Relaxed structures from a DFT study of interstitial Mo in Ga3AlAs4 (P-43m)

They can include metastable forms and reference structures, such as a clean host or a free molecule. Learned potentials proposed many of the starting structures, and made any amorphous part.

A periodic cell (Al12As48Ga36Mo), relaxed in r2SCAN:
97
Lattice="5.6712 11.3425 5.6712 5.6712 5.6712 -11.3425 -5.6712 11.3425 -5.6712" pbc="T T T"
As 1.374 18.437 -15.595
Ga 2.769 16.953 -14.118
As 4.245 24.106 -12.755
As 1.388 15.558 -12.73
As 4.245 18.438 -12.719
Ga 2.835 8.506 -11.342
Al 0 11.345 -11.338
Al 5.668 11.352 -11.335
Ga 2.852 14.163 -11.328
Al -0.004 17.024 -11.333
Ga 2.821 19.866 -11.342
Al 5.656 22.695 -11.334
As 4.259 9.926 -9.932
As 1.414 12.762 -9.92
As 7.083 12.763 -9.918
As -1.414 15.593 -9.929
As 4.259 15.602 -9.926
As 1.413 18.44 -9.922
As 7.08 18.425 -9.924
As 4.249 21.274 -9.92
Ga 2.835 5.672 -8.504
Ga 5.673 8.521 -8.493
Ga 2.846 11.345 -8.519
Ga 8.492 11.342 -8.493
Ga 0.006 14.187 -8.493
Ga 5.667 14.181 -8.502
Ga 2.842 17.024 -8.513
Ga 8.502 17.014 -8.506
Ga 5.671 19.853 -8.506
Ga 2.83 22.686 -8.5
Ga 8.504 22.682 -8.506
Ga 5.652 25.505 -8.52
As 4.258 7.087 -7.086
As 1.449 9.894 -7.125
As 7.073 9.94 -7.074
As -1.39 12.731 -7.095
As 4.247 12.765 -7.086
As 1.421 15.611 -7.093
As 7.087 15.595 -7.09
As 4.255 18.435 -7.087
As 9.923 18.424 -7.085
As 1.411 21.267 -7.089
As 7.085 21.272 -7.084
As 4.249 24.099 -7.082
Al -0.002 5.677 -5.671
Ga -2.844 8.523 -5.679
Ga 2.841 8.5 -5.67
Al 0.053 11.287 -5.727
Al 5.656 11.353 -5.662
Ga -2.899 14.241 -5.737
Ga 2.819 14.183 -5.679
Ga 8.5 14.181 -5.665
Al 0.002 17.009 -5.677
Al 5.67 17.009 -5.679
Ga 2.835 19.855 -5.673
As 1.411 7.095 -4.253
As -1.39 9.922 -4.283
As 4.244 9.932 -4.252
As 1.415 12.734 -4.28
As 7.083 12.759 -4.251
As -1.424 15.641 -4.252
As 4.254 15.595 -4.261
As 9.921 15.601 -4.258
As 1.414 18.433 -4.263
As 7.087 18.421 -4.263
As 4.252 21.272 -4.255
Mo -1.446 12.787 -4.232
Ga 2.85 5.686 -2.853
Ga 2.85 17.029 -2.852
Ga 5.669 19.84 -2.851
Ga 0.008 8.523 -2.827
Ga 5.663 8.514 -2.837
Ga 2.814 11.335 -2.826
Ga 0.055 14.245 -2.773
Ga 5.667 14.178 -2.835
Ga -0.007 19.841 -2.84
Ga 2.828 22.675 -2.823
As 1.387 4.282 -1.459
As -1.413 7.087 -1.423
As 4.257 7.09 -1.416
As 1.419 9.921 -1.4
As 4.251 12.755 -1.419
As 1.452 15.629 -1.388
As 7.081 15.601 -1.415
As 4.253 18.437 -1.415
As 1.402 21.264 -1.421
Ga 2.841 8.499 0.01
Al -0.001 11.34 -0.008
Al 5.668 11.339 -0.003
Ga 2.843 14.161 0.014
Ga 8.5 14.18 -0.001
Al 0.004 22.68 -0.003
As 4.253 9.929 1.419
As 7.088 12.751 1.413
As 4.255 15.598 1.414
As 1.419 18.431 1.414
Ga 5.657 14.157 2.821

A periodic cell (Al12As48Ga36Mo, charge +1, atomic moments summing to 0.8 μB), relaxed in r2SCAN:
97
Lattice="5.6712 11.3425 5.6712 5.6712 5.6712 -11.3425 -5.6712 11.3425 -5.6712" pbc="T T T"
Ga 2.712 16.862 -14.045
As 4.216 18.411 -12.786
As 4.248 24.113 -12.754
As 1.331 15.499 -12.674
Ga 2.822 19.869 -11.361
Ga 2.836 8.506 -11.338
Al 5.657 11.358 -11.325
Ga 2.854 14.141 -11.301
Al -0.024 17.029 -11.313
Al 5.653 22.703 -11.329
As 4.262 9.919 -9.922
As 1.41 12.741 -9.907
As 7.079 12.769 -9.921
As -1.43 15.593 -9.917
As 4.257 15.61 -9.931
As 1.419 18.442 -9.933
As 7.074 18.424 -9.927
As 4.252 21.264 -9.931
Ga 2.836 5.674 -8.501
Ga 5.693 8.517 -8.495
Ga 2.846 11.336 -8.498
Ga 8.473 11.367 -8.475
Ga 0.018 14.2 -8.501
Ga 5.67 14.193 -8.503
Ga 2.846 17.034 -8.518
Ga 8.501 17.007 -8.505
Ga 5.672 19.853 -8.506
Ga 2.823 22.671 -8.511
Ga 8.505 22.679 -8.505
Ga 5.63 25.481 -8.524
As 4.265 7.089 -7.091
As 1.44 9.878 -7.112
As 7.069 9.949 -7.073
As -1.401 12.731 -7.117
As 4.25 12.771 -7.087
As 1.425 15.619 -7.099
As 7.085 15.6 -7.083
As 4.257 18.436 -7.088
As 9.925 18.423 -7.077
As 1.409 21.263 -7.088
As 7.09 21.267 -7.085
As 4.235 24.081 -7.084
Ga -2.856 14.288 -5.777
Ga 2.85 8.496 -5.664
Al -5.651 11.337 -5.671
Al 0.063 11.309 -5.737
Al 5.662 11.368 -5.656
Ga 2.833 14.205 -5.689
Ga 8.507 14.191 -5.665
Al 0.013 17.023 -5.69
Al 5.67 17.014 -5.675
Ga 2.832 19.849 -5.677
Al 5.67 22.679 -5.672
As 1.403 7.097 -4.256
As 4.256 9.931 -4.256
As 1.442 12.736 -4.277
As 4.253 15.602 -4.255
As 9.93 15.61 -4.252
As 1.412 18.434 -4.26
As 7.088 18.422 -4.259
As 4.253 21.264 -4.261
As -1.43 9.96 -4.246
As -4.221 12.736 -4.223
Mo -1.455 12.795 -4.224
As 7.091 12.77 -4.248
As -1.433 15.673 -4.249
Ga 5.662 19.832 -2.852
Ga 2.837 5.691 -2.844
Ga 0.011 8.528 -2.821
Ga 5.669 8.511 -2.838
Ga 2.842 11.322 -2.818
Ga 5.669 14.183 -2.835
Ga 0.091 14.283 -2.818
Ga 2.845 17.033 -2.848
Ga -0.013 19.844 -2.847
Ga 2.814 22.657 -2.847
As 1.364 4.286 -1.458
As -1.417 7.092 -1.425
As 4.253 7.093 -1.417
As 1.426 9.923 -1.404
As 4.255 12.759 -1.419
As 1.45 15.633 -1.376
As 7.084 15.602 -1.416
As 4.251 18.438 -1.406
As 1.4 21.263 -1.428
Ga 2.841 8.503 0.012
Al -0.002 11.338 -0.023
Al 5.669 11.337 -0.006
Ga 2.843 14.155 0.016
Ga 8.499 14.177 -0.005
Al 5.668 17.012 0.001
Ga 2.818 19.869 -0.014
As 4.253 9.93 1.415
As 7.086 12.753 1.41
As 4.25 15.595 1.414
As 1.424 18.434 1.417
Ga 5.648 14.149 2.817

A periodic cell (Al12As48Ga36Mo, charge +3, atomic moments summing to 2.5 μB), relaxed in r2SCAN:
97
Lattice="5.6712 11.3425 5.6712 5.6712 5.6712 -11.3425 -5.6712 11.3425 -5.6712" pbc="T T T"
Ga 2.702 16.858 -14.046
As 4.239 12.769 -12.773
As 1.331 15.495 -12.673
Al 5.648 11.372 -11.33
Ga 2.857 14.143 -11.293
Al -0.022 17.02 -11.303
Ga 2.806 19.884 -11.324
Al 5.657 22.714 -11.311
As 4.265 9.905 -9.949
As 1.402 12.732 -9.911
As 7.088 12.748 -9.919
As -1.435 15.572 -9.916
As 4.263 15.6 -9.925
As 1.423 18.426 -9.924
As 7.08 18.428 -9.92
As 4.267 21.261 -9.924
Ga 5.663 8.535 -8.472
Ga 2.874 11.347 -8.53
Ga 8.472 11.344 -8.465
Ga 0.032 14.203 -8.503
Ga 5.681 14.182 -8.492
Ga 2.865 17.035 -8.51
Ga 8.501 16.999 -8.505
Ga 5.673 19.845 -8.497
Ga 0.007 19.851 -8.498
Ga 2.823 22.662 -8.508
Ga 8.501 22.667 -8.502
Ga 5.621 25.478 -8.527
As 1.497 9.841 -7.167
As 4.265 7.06 -7.097
As 7.066 9.939 -7.063
As -1.412 12.741 -7.058
As 4.25 12.755 -7.081
As 1.432 15.616 -7.103
As 7.093 15.591 -7.084
As 4.262 18.434 -7.076
As 9.92 18.422 -7.079
As 1.412 21.26 -7.082
As 7.086 21.263 -7.084
As 4.235 24.076 -7.087
Al 0.126 11.218 -5.792
Ga -2.968 14.298 -5.817
Ga 2.876 8.48 -5.657
Ga 2.84 14.209 -5.701
Ga 8.503 14.172 -5.674
Al 0.021 17.005 -5.694
Al 5.664 16.994 -5.681
Ga 2.827 19.843 -5.675
Ga 8.489 19.833 -5.675
Al 5.662 22.672 -5.679
Al 5.662 11.365 -5.64
As 1.405 7.1 -4.271
As -1.411 9.953 -4.266
As 1.387 12.747 -4.259
As 9.925 15.597 -4.256
As 1.408 18.417 -4.256
As 7.084 18.402 -4.267
As 4.252 21.265 -4.254
As 4.25 9.928 -4.246
As -4.239 12.756 -4.249
Mo -1.44 12.77 -4.229
As 7.098 12.761 -4.244
As -1.428 15.57 -4.248
As 4.252 15.584 -4.245
Ga 2.854 5.705 -2.867
Ga 2.871 17.049 -2.858
Ga -0.022 19.825 -2.857
Ga 5.658 19.816 -2.875
Ga 0.032 8.508 -2.804
Ga 2.837 11.304 -2.794
Ga 5.677 14.172 -2.834
Ga 8.497 16.999 -2.839
Ga 2.801 22.64 -2.842
Ga 0.142 14.304 -2.702
As 1.333 4.327 -1.507
As 4.255 7.078 -1.411
As 1.432 9.901 -1.388
As -1.427 12.759 -1.433
As 4.256 12.755 -1.422
As 7.084 15.594 -1.416
As -1.416 18.42 -1.417
As 4.271 18.443 -1.403
As 1.389 21.246 -1.434
As 1.507 15.674 -1.333
Ga 2.857 8.486 0.028
Al 0.029 11.317 0.005
Al 5.672 11.329 -0.002
Ga 2.868 14.139 0.035
Ga 8.496 14.166 -0.014
Al 5.673 17.001 -0.002
Ga 2.801 19.846 -0.037
Al -0.008 22.652 -0.025
As 4.257 9.928 1.419
As 7.094 12.752 1.418
As 4.256 15.597 1.419
As 1.433 18.441 1.434
Ga 5.634 14.135 2.805

A periodic cell (Al6As24Ga18Mo, charge +3, net moment 3 μB), relaxed in HSE06:
49
Lattice="-5.6712 -5.6712 5.6712 -5.6712 5.6712 5.6712 -5.6712 0 -11.3425" pbc="T T T"
As -7.087 1.418 -7.076
Ga -8.657 -2.695 -5.832
Al -5.68 0.023 -5.654
Ga -8.534 2.85 -5.701
As -9.882 -4.26 -4.257
As -7.091 -1.462 -4.253
As -9.921 1.422 -4.258
As -4.251 1.414 -4.255
As -12.751 -1.414 -4.248
As -12.737 4.259 -4.238
Ga -2.786 0.033 -2.852
Ga -11.364 -2.842 -2.839
Ga -8.505 0.022 -2.849
Ga -11.354 2.813 -2.845
Ga -5.496 -2.693 -2.701
As -9.845 -1.492 -1.501
As -12.792 1.398 -1.374
As -7.084 1.424 -1.441
As -4.15 -1.317 -1.322
As -10.015 4.166 -1.324
Al -11.225 -0.119 -0.134
Ga -8.5 -2.848 0.006
Al -5.69 0.034 0.02
Ga -8.482 2.818 0.004
As -12.749 -1.372 1.406
As -7.105 -1.411 1.396
Mo -12.782 1.435 1.441
As -9.971 1.398 1.419
As -4.253 1.432 1.413
As -7.091 4.255 1.401
Ga -5.705 -2.857 2.799
Ga -2.817 0.033 2.804
Ga -5.685 2.823 2.817
Ga -11.305 -2.82 2.853
Ga -8.521 -0.047 2.863
Ga -14.305 -0.161 2.972
As -4.353 -1.318 4.153
As -12.729 1.416 4.209
As -7.11 1.419 4.227
As -4.276 4.229 4.241
As -7.06 -4.248 4.275
As -9.909 -1.442 4.272
Al -5.652 5.638 5.649
Ga -8.489 -2.848 5.682
Al -11.304 -0.034 5.666
Al -5.71 0.036 5.682
Ga -8.466 2.813 5.698
As -9.924 1.419 7.084
Ga -8.557 -0.05 8.5

A periodic cell (Al6As24Ga18Mo, charge +2, net moment 2 μB), relaxed in HSE06:
49
Lattice="-5.6712 -5.6712 5.6712 -5.6712 5.6712 5.6712 -5.6712 0 -11.3425" pbc="T T T"
As -7.073 -1.392 -9.91
As -7.089 1.428 -7.074
Ga -8.651 -2.696 -5.826
Ga -8.551 2.838 -5.695
Al -5.701 0.018 -5.636
As -9.894 -4.214 -4.247
As -7.106 -1.464 -4.234
As -12.771 -1.403 -4.238
As -9.938 1.424 -4.245
As -4.262 1.424 -4.247
Ga -11.357 -2.813 -2.822
Ga -8.513 0.016 -2.838
Ga -2.798 0.049 -2.841
Ga -11.355 2.841 -2.834
Ga -5.518 -2.694 -2.689
As -9.892 -1.432 -1.451
As -7.073 -4.212 -1.44
As -12.797 1.434 -1.383
As -7.105 1.427 -1.413
As -4.169 -1.302 -1.316
As -10 4.216 -1.341
Al -11.314 -0.088 -0.054
Ga -8.523 -2.819 0.009
Al -16.988 0.001 0.005
Al -5.705 0.043 0.039
Ga -8.505 2.844 0.014
As -12.755 -1.446 1.413
As -7.124 -1.394 1.418
As -9.977 1.437 1.432
As -4.265 1.448 1.424
As -7.098 4.272 1.416
Mo -12.805 1.438 1.455
Ga -5.712 -2.834 2.815
Ga -2.822 0.048 2.811
Ga -5.693 2.844 2.836
Ga -11.319 -2.834 2.878
Ga -14.248 -0.156 2.927
Ga -8.546 -0.013 2.862
As -4.353 -1.302 4.171
As -7.123 1.435 4.243
As -7.066 -4.236 4.285
As -9.93 -1.418 4.28
As -4.279 4.253 4.255
Ga -8.505 -2.828 5.685
Al -11.338 -0.001 5.665
Al -5.725 0.045 5.695
Ga -8.485 2.833 5.709
As -9.94 1.429 7.095
Ga -8.55 -0.017 8.517

A periodic cell (Al6As24Ga18Mo, charge +1, net moment 1 μB), relaxed in HSE06:
49
Lattice="-5.6712 -5.6712 5.6712 -5.6712 5.6712 5.6712 -5.6712 0 -11.3425" pbc="T T T"
As -7.095 -1.4 -9.915
As -7.088 1.446 -7.089
Ga -8.579 -2.69 -5.753
Al -5.688 0.049 -5.651
Ga -8.535 2.848 -5.676
As -9.9 -4.249 -4.238
As -7.11 -1.351 -4.24
As -9.954 1.443 -4.239
Ga -11.34 -2.814 -2.843
Ga -5.588 -2.697 -2.777
Ga -8.531 0.046 -2.82
Ga -2.819 0.038 -2.838
Ga -11.381 2.843 -2.82
As -9.899 -1.427 -1.446
As -4.209 -1.347 -1.356
As -12.788 1.411 -1.389
As -7.104 1.443 -1.399
As -10 4.217 -1.339
Ga -8.499 -2.82 -0.011
Al -11.309 -0.066 -0.04
Al -16.993 -0.006 0.015
Al -5.698 0.032 0.025
Ga -8.511 2.85 0.032
As -9.919 -4.227 1.418
As -12.762 -1.416 1.421
As -7.102 -1.406 1.421
As -9.947 1.407 1.42
As -4.266 1.438 1.425
As -7.092 4.275 1.425
Mo -12.797 1.452 1.452
Ga -5.7 -2.844 2.824
Ga -2.83 0.036 2.83
Ga -5.693 2.839 2.84
Ga -11.334 -2.824 2.86
Ga -14.263 -0.138 2.931
Ga -8.535 -0.018 2.853
As -4.325 -1.344 4.207
As -12.758 1.422 4.23
As -7.072 -4.249 4.283
As -9.93 -1.422 4.274
As -7.118 1.425 4.251
As -4.277 4.249 4.259
Ga -8.505 -2.833 5.684
Al -11.345 -0.004 5.659
Al -5.709 0.036 5.694
Ga -8.502 2.829 5.698
As -7.099 -1.404 7.098
As -9.941 1.417 7.093
Ga -8.541 -0.017 8.522

A periodic cell (Al6As24Ga18Mo), relaxed in HSE06:
49
Lattice="-5.6712 -5.6712 5.6712 -5.6712 5.6712 5.6712 -5.6712 0 -11.3425" pbc="T T T"
Ga -8.486 0.011 -8.518
As -7.083 1.427 -7.089
Ga -8.58 -2.778 -5.738
Al -11.354 0.008 -5.652
Al -5.671 0.012 -5.67
Ga -8.512 2.843 -5.673
As -9.96 -4.266 -4.257
As -7.08 -1.386 -4.264
As -9.927 1.422 -4.252
As -12.751 4.251 -4.26
Ga -2.821 0.013 -2.862
Ga -11.341 -2.832 -2.842
Ga -5.602 -2.772 -2.772
Ga -8.5 0 -2.847
Ga -11.349 2.826 -2.833
As -9.896 -1.44 -1.452
As -4.208 -1.38 -1.386
As -12.755 1.395 -1.42
As -7.088 1.422 -1.422
As -9.951 4.225 -1.387
Al -11.292 -0.042 -0.057
Ga -8.502 -2.838 -0.013
Al -5.687 0.006 0.003
Ga -8.501 2.829 0.004
As -9.922 -4.245 1.409
As -12.735 -1.413 1.393
As -7.095 -1.416 1.416
Mo -12.78 1.438 1.437
As -9.921 1.393 1.396
As -4.255 1.412 1.413
As -7.077 4.247 1.411
Ga -11.337 -2.828 2.835
Ga -5.686 -2.848 2.817
Ga -8.524 -0.012 2.84
Ga -5.676 2.822 2.834
Ga -14.235 -0.062 2.898
As -4.291 -1.379 4.216
As -4.258 4.24 4.249
As -7.082 -4.262 4.252
As -9.922 -1.429 4.256
As -12.74 1.413 4.283
As -7.093 1.405 4.253
Ga -8.5 -2.845 5.669
Al -11.329 -0.014 5.661
Ga -8.492 2.817 5.687
Al -5.659 5.657 5.659
As -7.096 -1.419 7.089
As -9.927 1.406 7.089
Ga -8.521 -0.013 8.517

A periodic cell (Al6As24Ga18Mo, charge +4, net moment 2 μB), relaxed in HSE06:
49
Lattice="-5.6712 -5.6712 5.6712 -5.6712 5.6712 5.6712 -5.6712 0 -11.3425" pbc="T T T"
As -7.086 1.417 -7.09
Ga -8.614 -2.662 -5.845
Al -5.676 0.047 -5.654
Ga -8.536 2.852 -5.717
Al -11.322 5.623 -5.689
As -9.864 -4.255 -4.26
As -12.755 -1.406 -4.255
As -9.92 1.424 -4.268
As -7.104 -1.441 -4.248
As -12.745 4.252 -4.24
Ga -11.353 2.815 -2.856
Ga -11.367 -2.82 -2.845
Ga -8.519 0.046 -2.838
Ga -2.784 0.026 -2.839
Ga -5.494 -2.662 -2.736
As -9.841 -1.488 -1.502
As -12.797 1.397 -1.372
As -7.079 1.422 -1.437
As -4.149 -1.326 -1.313
As -10.034 4.161 -1.309
Al -11.241 -0.124 -0.123
Ga -8.496 -2.833 0.012
Al -5.689 0.029 0.022
Ga -8.475 2.824 0.004
As -9.906 -4.26 1.421
As -12.75 -1.391 1.413
As -7.098 -1.412 1.402
As -9.986 1.395 1.417
As -4.256 1.428 1.413
As -7.094 4.258 1.406
Mo -12.816 1.43 1.472
Ga -5.708 -2.873 2.805
Ga -2.814 0.027 2.801
Ga -5.685 2.821 2.81
Ga -11.292 -2.823 2.861
Ga -8.52 -0.055 2.864
Ga -14.295 -0.2 2.972
As -4.364 -1.322 4.147
As -12.727 1.409 4.191
As -7.108 1.419 4.212
As -4.279 4.228 4.235
As -7.056 -4.25 4.291
As -9.907 -1.443 4.277
Ga -8.486 -2.852 5.692
Al -11.301 -0.042 5.673
Al -5.713 0.039 5.677
Ga -8.463 2.799 5.69
As -9.924 1.424 7.083
Ga -8.563 -0.053 8.496

A periodic cell (Al6As24Ga18Mo, charge -2, net moment 2 μB), relaxed in HSE06 with forces of up to 0.19 eV/Å left:
49
Lattice="-5.6712 -5.6712 5.6712 -5.6712 5.6712 5.6712 -5.6712 0 -11.3425" pbc="T T T"
As -9.803 -1.456 -7.052
As -7.123 1.392 -7.058
Al -5.655 0.006 -5.675
Ga -8.331 -2.884 -5.597
Al -11.288 -0.081 -5.647
Ga -8.511 2.759 -5.615
As -10.319 -3.918 -4.414
As -4.226 1.397 -4.263
As -12.746 -1.463 -4.24
As -7.048 -1.342 -4.195
As -9.977 1.415 -4.212
Ga -2.822 -0.019 -2.87
Ga -5.666 -2.828 -2.819
Ga -8.548 0.011 -2.799
Ga -5.601 2.776 -2.774
Ga -11.316 2.946 -2.825
Ga -11.367 -2.765 -2.632
As -12.59 1.259 -1.648
As -9.846 4.352 -1.45
As -7.071 -4.22 -1.365
As -15.568 -1.419 -1.415
As -4.232 -1.411 -1.418
As -7.091 1.4 -1.385
As -9.927 -1.341 -1.277
Ga -8.479 -2.809 0.042
Al -5.654 -0.007 0.011
Ga -8.501 2.875 -0.016
Al -11.441 0.026 0.135
Mo -14.122 0.267 0.241
As -9.908 1.448 1.424
As -4.209 1.407 1.381
As -7.053 4.245 1.414
As -12.729 -1.606 1.489
As -7.053 -1.399 1.457
Ga -14.184 0.225 2.741
Ga -8.48 0.038 2.842
Ga -2.819 -0.02 2.814
Ga -5.633 2.799 2.831
Ga -5.623 -2.804 2.881
As -7.078 -4.277 4.186
As -9.877 -1.404 4.267
As -7.034 1.386 4.294
Al -5.658 -5.633 5.647
Ga -8.438 -2.857 5.647
Al -11.33 0 5.662
Ga -8.477 2.834 5.665
As -7.066 4.274 7.04
As -9.949 1.451 7.064
Ga -8.523 -0.01 8.403

A periodic cell (Al6As24Ga18Mo, charge -4, net moment 2 μB), relaxed in HSE06 with forces of up to 0.11 eV/Å left:
49
Lattice="-5.6712 -5.6712 5.6712 -5.6712 5.6712 5.6712 -5.6712 0 -11.3425" pbc="T T T"
As -7.037 1.432 -7.135
Ga -8.61 -2.803 -5.739
Al -5.653 -0.069 -5.715
Ga -8.465 2.851 -5.713
As -7.225 -1.304 -4.352
As -9.886 -4.278 -4.279
As -9.981 1.503 -4.319
As -4.343 1.268 -4.137
Ga -11.321 -2.818 -2.942
Ga -8.536 0.157 -2.881
Ga -2.779 -0.037 -2.757
Ga -11.367 2.874 -2.816
Mo -8.274 -3.166 -2.603
As -4.3 -1.462 -1.524
As -9.98 -1.285 -1.543
As -9.884 4.268 -1.479
As -12.761 1.427 -1.385
As -7.076 1.459 -1.401
As -6.426 -3.478 -0.658
Ga -8.83 -3.2 -0.158
Al -11.368 -0.06 0.03
Al -5.726 -0.106 -0.033
Al -16.983 0.017 0.007
Ga -8.568 2.835 -0.008
As -7.244 -1.461 1.35
As -12.819 -1.412 1.432
As -1.448 -1.392 1.396
As -9.855 1.305 1.38
As -4.29 1.396 1.359
As -7.11 4.199 1.438
Ga -11.461 2.592 2.634
Ga -5.691 -2.795 2.702
Ga -11.367 -2.813 2.798
Ga -2.832 0.052 2.804
Ga -5.675 2.813 2.833
Ga -8.433 -0.019 2.88
Ga -13.464 0.025 3.526
As -7.015 -4.221 4.234
As -9.914 -1.441 4.233
As -4.308 -1.359 4.171
As -7.123 1.479 4.306
Al -11.628 -0.135 5.406
Ga -8.508 -2.85 5.628
Al -5.701 0.025 5.649
Ga -8.622 2.857 5.701
As -9.99 1.319 7.041
As -7.133 -1.386 7.059
Ga -8.521 0.075 8.5
As -9.912 -1.405 9.895

A periodic cell (Al6As24Ga18Mo, charge +6), relaxed in HSE06:
49
Lattice="-5.6712 -5.6712 5.6712 -5.6712 5.6712 5.6712 -5.6712 0 -11.3425" pbc="T T T"
As -7.061 1.355 -7.123
Ga -8.508 -2.612 -5.671
Ga -8.503 2.643 -5.676
Al -5.671 0.017 -5.633
As -9.89 -4.284 -4.267
As -7.039 -1.412 -4.213
As -9.946 1.355 -4.224
Ga -11.165 3.04 -3.026
Ga -8.45 0.013 -2.834
Ga -2.86 -0.026 -2.821
Ga -11.504 -2.637 -2.66
Ga -5.443 2.647 -2.643
As -7.027 -4.22 -1.391
As -15.566 -1.4 -1.387
As -9.825 -1.44 -1.432
As -4.272 -1.407 -1.422
As -12.792 1.4 -1.404
As -7.1 1.424 -1.405
As -9.947 4.23 -1.343
Ga -8.451 -2.843 0.042
Mo -14.172 0.02 -0.006
Al -11.14 -0.004 0.003
Al -5.671 -0.013 -0.004
Al -0.201 -0.005 -0.008
Ga -8.479 2.814 0.023
As -9.887 -4.263 1.382
As -12.794 -1.396 1.39
As -7.066 -1.407 1.417
As -1.513 -1.443 1.431
As -4.234 1.419 1.396
As -7.109 4.296 1.408
As -9.894 1.436 1.456
Ga -5.885 2.647 2.634
Ga -5.701 -2.837 2.819
Ga -8.473 -0.023 2.818
Ga -2.887 0.012 2.832
Ga -11.308 2.834 2.845
Ga -14.151 -0.005 3.055
As -7.112 -4.235 4.21
As -4.301 -1.41 4.211
As -9.897 -1.374 4.261
As -7.115 1.414 4.285
Ga -8.527 -2.857 5.641
Al -5.669 0.018 5.63
Ga -8.556 2.829 5.623
Al -11.341 -0.03 5.669
As -7.066 -1.439 7.011
As -9.98 1.449 7.058
Ga -8.53 -0.006 8.287

A periodic cell (Al6As24Ga18Mo, charge -3, net moment 1 μB), relaxed in HSE06 with forces of up to 0.12 eV/Å left:
49
Lattice="-5.6712 -5.6712 5.6712 -5.6712 5.6712 5.6712 -5.6712 0 -11.3425" pbc="T T T"
Ga -8.48 0.003 -8.504
As -9.771 -1.468 -7.055
As -7.178 1.448 -6.983
Al -11.252 -0.086 -5.66
Al -5.681 0.028 -5.66
Ga -8.238 -2.913 -5.624
Ga -8.548 2.948 -5.566
As -10.303 -3.768 -4.523
As -12.694 -1.479 -4.259
As -7.039 -1.341 -4.183
As -9.959 1.445 -4.234
Ga -2.79 -0.007 -2.858
Ga -5.683 -2.841 -2.801
Ga -8.566 0.006 -2.813
Ga -5.598 2.733 -2.757
Ga -11.348 2.912 -2.817
Ga -11.348 -2.824 -2.618
As -12.649 1.229 -1.661
As -7.129 -4.25 -1.4
As -4.231 -1.402 -1.43
As -7.107 1.381 -1.366
As -9.895 4.324 -1.415
As -9.937 -1.335 -1.278
Ga -8.473 -2.798 0.039
Al -5.65 -0.014 0.023
Ga -8.514 2.872 0.004
Al -16.876 -0.017 0.063
Al -11.47 0.024 0.13
Mo -14.204 0.218 0.248
As -9.876 -4.28 1.412
As -9.931 1.443 1.427
As -4.192 1.408 1.37
As -7.047 4.239 1.41
As -7.043 -1.409 1.479
As -12.649 -1.546 1.556
Ga -14.286 0.165 2.713
Ga -8.495 0.034 2.847
Ga -5.627 2.78 2.826
Ga -5.615 -2.83 2.913
As -7.024 -4.336 4.244
As -9.877 -1.421 4.276
As -7.035 1.383 4.298
Ga -8.4 -2.864 5.636
Al -11.352 0.007 5.636
Ga -8.477 2.857 5.658
As -9.967 1.471 7.022
As -7.065 4.279 7.055
Ga -8.536 -0.031 8.295
As -9.901 -1.364 9.804

A periodic cell (Al6As24Ga18Mo, charge -1, net moment 1 μB), relaxed in HSE06:
49
Lattice="-5.6712 -5.6712 5.6712 -5.6712 5.6712 5.6712 -5.6712 0 -11.3425" pbc="T T T"
Ga -8.494 0.011 -8.512
As -7.096 1.425 -7.08
Ga -8.595 -2.79 -5.72
Al -5.678 0.004 -5.672
Ga -8.517 2.842 -5.664
Al -11.352 0.008 -5.644
As -9.986 -4.266 -4.26
As -7.074 -1.391 -4.259
As -9.929 1.419 -4.241
Ga -2.825 0.012 -2.871
Ga -11.359 -2.84 -2.845
Ga -5.595 -2.8 -2.792
Ga -14.186 -0.004 -2.82
Ga -8.49 -0.005 -2.841
Ga -11.35 2.826 -2.82
As -9.902 -1.439 -1.454
As -4.211 -1.388 -1.399
As -12.747 1.392 -1.414
As -7.071 1.426 -1.424
As -9.94 4.224 -1.38
Ga -8.497 -2.837 -0.024
Al -11.284 -0.032 -0.047
Al -5.676 0.005 -0.002
Ga -8.485 2.819 0.017
As -9.921 -4.245 1.397
As -12.736 -1.41 1.385
As -7.079 -1.422 1.409
Mo -12.801 1.425 1.425
As -9.913 1.385 1.395
As -4.255 1.414 1.412
As -7.062 4.255 1.414
Ga -11.333 -2.82 2.823
Ga -5.683 -2.85 2.813
Ga -8.496 0.001 2.832
Ga -5.668 2.829 2.84
Ga -14.257 -0.048 2.886
As -7.093 -4.261 4.244
As -9.914 -1.42 4.248
As -4.293 -1.385 4.226
As -12.741 1.41 4.278
As -7.077 1.417 4.27
As -4.258 4.249 4.257
Ga -8.507 -2.84 5.665
Al -11.327 -0.008 5.653
Ga -8.496 2.823 5.688
Al -5.679 5.66 5.662
As -7.107 -1.415 7.09
As -9.925 1.405 7.088
As -7.089 4.248 7.09

A periodic cell (Al6As24Ga18Mo, charge +5, net moment 1 μB), relaxed in HSE06:
49
Lattice="-5.6712 -5.6712 5.6712 -5.6712 5.6712 5.6712 -5.6712 0 -11.3425" pbc="T T T"
As -7.064 1.367 -7.113
Ga -8.503 -2.646 -5.682
Ga -8.5 2.675 -5.669
Al -5.67 0.01 -5.64
As -9.92 -4.271 -4.256
As -7.044 -1.418 -4.224
As -9.944 1.366 -4.233
Ga -11.194 3.009 -2.995
Ga -8.455 0.009 -2.842
Ga -2.857 -0.026 -2.823
Ga -11.476 -2.664 -2.684
Ga -5.478 2.68 -2.682
As -15.599 -1.404 -1.398
As -9.83 -1.434 -1.432
As -4.27 -1.41 -1.422
As -12.752 1.41 -1.417
As -7.095 1.421 -1.413
As -9.936 4.237 -1.357
Ga -8.459 -2.844 0.033
Mo -14.18 0.015 -0.008
Al -11.161 0.008 -0.007
Al -5.673 -0.013 -0.005
Al -0.185 0.008 0.006
Ga -8.478 2.815 0.018
As -9.891 -4.268 1.384
As -12.756 -1.403 1.401
As -7.069 -1.411 1.416
As -1.507 -1.439 1.433
As -9.888 1.43 1.448
As -4.239 1.413 1.401
As -7.103 4.289 1.409
Ga -5.85 2.675 2.67
Ga -5.703 -2.842 2.823
Ga -8.477 -0.023 2.819
Ga -2.883 0.009 2.838
Ga -11.306 2.826 2.841
Ga -14.147 -0.004 3.02
As -7.12 -4.239 4.219
As -4.3 -1.413 4.22
As -9.904 -1.379 4.261
As -12.707 1.443 4.276
As -7.113 1.41 4.283
Ga -8.531 -2.854 5.646
Al -5.674 0.01 5.64
Ga -8.55 2.829 5.632
Al -11.341 -0.023 5.67
As -7.078 -1.435 7.028
As -9.972 1.445 7.061
Ga -8.521 0.013 8.321
